hexagonal Hf-Fe-Sn compound HfFe6Sn6 (No. 191) by PBEsol -> lowest principal resistivity ρ_min at 300 K (phonon scattering only) 73.65 μΩ cm, unsigned mean current spin polarisation with phonon scattering alone 0.00 %, maximum current spin polarization in any direction (electron–phonon scattering only) 0.00 %
rhombohedral V4C3 (vanadium carbide) (No. 166) by PBEsol -> lowest principal resistivity ρ_min at 300 K (phonon scattering only) 24.29 μΩ cm, resistivity anisotropy ρ_max/ρ_min 2.10, Ziman resistivity ρe-ph at T = 77 K 1.51 μΩ cm, phonon-limited TCR at 300 K 0.470 % per K, Drude relaxation time at 300 K 16.9 fs, ħω_p (PBEsol) 3.14 eV
orthorhombic Co-Ni-Pt compound CoNiPt (No. 40) by PBEsol -> lowest principal resistivity ρ_min at 300 K (phonon scattering only) 3.70 μΩ cm, average transport spin polarization P (phonon scattering only) 88 %, unsigned mean current spin polarisation with phonon scattering alone 88 %, maximum current spin polarization in any direction (electron–phonon scattering only) 95 %
orthorhombic Gd-Fe-Co compound GdFeCo (No. 74) by PBEsol -> lowest principal resistivity ρ_min at 300 K (phonon scattering only) 32.55 μΩ cm, average transport spin polarization P (phonon scattering only) -57 %, unsigned mean current spin polarisation with phonon scattering alone 57 %, maximum current spin polarization in any direction (electron–phonon scattering only) 68 %
hexagonal Rh-Sn-Bi compound Rh3Sn2Bi (No. 189) by r2SCAN -> lowest principal resistivity ρ_min at 300 K (phonon scattering only) 7.02 μΩ cm, resistivity anisotropy ρ_max/ρ_min 7.76, phonon-limited resistivity at 77 K from the Ziman formula (r2SCAN) 3.09 μΩ cm, phonon-limited temperature coefficient of resistivity α (r2SCAN, 300 K) 0.351 % per K, electron transport lifetime τtr at 300 K (Drude model, r2SCAN) 19.4 fs, Drude plasma frequency calculated with r2SCAN 3.88 eV
rhombohedral InMoS2 (indium molybdenum sulfide) (No. 166), spin-orbit: if heavy by r2SCAN -> lowest principal resistivity ρ_min at 300 K (phonon scattering only) 46.74 μΩ cm, resistivity anisotropy ρ_max/ρ_min 53.70, ρph(77 K) from Ziman's formula (r2SCAN, with any SOC correction) 16.78 μΩ cm, d ln ρe-ph/dT at T = 300 K (r2SCAN, SOC-corrected where applicable) 0.337 % per K, Drude relaxation time at 300 K (r2SCAN, with any spin-orbit correction) 3.1 fs, plasma frequency (r2SCAN, with any SOC correction) 4.80 eV
tetragonal Ni-Cu-Zn compound NiCu3Zn2 (No. 123) by PBEsol -> lowest principal resistivity ρ_min at 300 K (phonon scattering only) 2.75 μΩ cm, resistivity anisotropy ρ_max/ρ_min 1.37, Ziman resistivity ρe-ph at T = 77 K 0.51 μΩ cm, phonon-limited TCR at 300 K 0.362 % per K, Drude relaxation time at 300 K 27.0 fs, ħω_p (PBEsol) 7.35 eV
tetragonal Ti-Zn-Al compound TiZnAl6 (No. 123), spin-orbit: if heavy by r2SCAN -> lowest principal resistivity ρ_min at 300 K (phonon scattering only) 14.04 μΩ cm, resistivity anisotropy ρ_max/ρ_min 1.56, ρph(77 K) from Ziman's formula (r2SCAN, with any SOC correction) 1.89 μΩ cm, d ln ρe-ph/dT at T = 300 K (r2SCAN, SOC-corrected where applicable) 0.386 % per K, Drude relaxation time at 300 K (r2SCAN, with any spin-orbit correction) 8.6 fs, plasma frequency (r2SCAN, with any SOC correction) 5.99 eV
Ti2GaC MAX phase (P63/mmc), spin-orbit: if heavy by r2SCAN -> lowest principal resistivity ρ_min at 300 K (phonon scattering only) 10.79 μΩ cm, resistivity anisotropy ρ_max/ρ_min 4.91, ρph(77 K) from Ziman's formula (r2SCAN, with any SOC correction) 1.55 μΩ cm, d ln ρe-ph/dT at T = 300 K (r2SCAN, SOC-corrected where applicable) 0.419 % per K, Drude relaxation time at 300 K (r2SCAN, with any spin-orbit correction) 22.3 fs, plasma frequency (r2SCAN, with any SOC correction) 3.87 eV
MgZrH4 (P4/mmm) by r2SCAN -> lowest principal resistivity ρ_min at 300 K (phonon scattering only) 18.30 μΩ cm
Ba2NbO4 (P4/mmm), spin-orbit: if heavy by r2SCAN -> lowest principal resistivity ρ_min at 300 K (phonon scattering only) 16.55 μΩ cm, resistivity anisotropy ρ_max/ρ_min 100.30, ρph(77 K) from Ziman's formula (r2SCAN, with any SOC correction) 1.77 μΩ cm, d ln ρe-ph/dT at T = 300 K (r2SCAN, SOC-corrected where applicable) 0.471 % per K, Drude relaxation time at 300 K (r2SCAN, with any spin-orbit correction) 22.6 fs, plasma frequency (r2SCAN, with any SOC correction) 2.96 eV
LaGa2 (P6/mmm) by r2SCAN -> lowest principal resistivity ρ_min at 300 K (phonon scattering only) 44.20 μΩ cm, resistivity anisotropy ρ_max/ρ_min 2.09, phonon-limited resistivity at 77 K from the Ziman formula (r2SCAN) 11.32 μΩ cm, phonon-limited temperature coefficient of resistivity α (r2SCAN, 300 K) 0.344 % per K, electron transport lifetime τtr at 300 K (Drude model, r2SCAN) 6.2 fs, Drude plasma frequency calculated with r2SCAN 3.84 eV
tetragonal V-Fe-Co compound V2Fe6Co (No. 139) by PBEsol -> lowest principal resistivity ρ_min at 300 K (phonon scattering only) 18.99 μΩ cm, average transport spin polarization P (phonon scattering only) 40 %, unsigned mean current spin polarisation with phonon scattering alone 40 %, maximum current spin polarization in any direction (electron–phonon scattering only) 47 %
YCu6Si2 (P4/mmm), spin-orbit: if heavy by r2SCAN -> lowest principal resistivity ρ_min at 300 K (phonon scattering only) 9.49 μΩ cm, resistivity anisotropy ρ_max/ρ_min 1.18, ρph(77 K) from Ziman's formula (r2SCAN, with any SOC correction) 1.65 μΩ cm, d ln ρe-ph/dT at T = 300 K (r2SCAN, SOC-corrected where applicable) 0.370 % per K, Drude relaxation time at 300 K (r2SCAN, with any spin-orbit correction) 14.1 fs, plasma frequency (r2SCAN, with any SOC correction) 5.73 eV
cubic TiMnFeSi (titanium manganese iron silicide) (No. 216) by PBEsol -> lowest principal resistivity ρ_min at 300 K (phonon scattering only) 25.87 μΩ cm
γ-MoC (P-6m2) by PBEsol -> lowest principal resistivity ρ_min at 300 K (phonon scattering only) 7.13 μΩ cm, resistivity anisotropy ρ_max/ρ_min 1.21, Ziman resistivity ρe-ph at T = 77 K 0.30 μΩ cm, phonon-limited TCR at 300 K 0.542 % per K, Drude relaxation time at 300 K 35.2 fs, ħω_p (PBEsol) 4.28 eV
rhombohedral Sc4N3 (scandium nitride) (No. 166) by PBEsol -> lowest principal resistivity ρ_min at 300 K (phonon scattering only) 12.70 μΩ cm, resistivity anisotropy ρ_max/ρ_min 7.23, Ziman resistivity ρe-ph at T = 77 K 0.61 μΩ cm, phonon-limited TCR at 300 K 0.501 % per K, Drude relaxation time at 300 K 30.3 fs, ħω_p (PBEsol) 3.01 eV
tetragonal Fe-Ni-Ga compound Fe7Ni8Ga (No. 139) by PBEsol -> lowest principal resistivity ρ_min at 300 K (phonon scattering only) 3.92 μΩ cm, average transport spin polarization P (phonon scattering only) 88 %, unsigned mean current spin polarisation with phonon scattering alone 88 %, maximum current spin polarization in any direction (electron–phonon scattering only) 91 %
Ca2AgN (P-1) by PBEsol -> lowest principal resistivity ρ_min at 300 K (phonon scattering only) 17.15 μΩ cm, resistivity anisotropy ρ_max/ρ_min 16.79, Ziman resistivity ρe-ph at T = 77 K 5.72 μΩ cm, phonon-limited TCR at 300 K 0.365 % per K, Drude relaxation time at 300 K 29.0 fs, ħω_p (PBEsol) 2.30 eV
hexagonal Hf2TlC (hafnium thallium carbide) (No. 194) by r2SCAN -> lowest principal resistivity ρ_min at 300 K (phonon scattering only) 8.57 μΩ cm, resistivity anisotropy ρ_max/ρ_min 6.27, phonon-limited resistivity at 77 K from the Ziman formula (r2SCAN) 1.91 μΩ cm, phonon-limited temperature coefficient of resistivity α (r2SCAN, 300 K) 0.384 % per K, electron transport lifetime τtr at 300 K (Drude model, r2SCAN) 23.5 fs, Drude plasma frequency calculated with r2SCAN 4.18 eV